Computed values

When MgScPt (P-62m) is calculated with r2SCAN+SOC, the average DOS within approximately ±0.2 eV of the Fermi level is 0.677 states/eV per atom.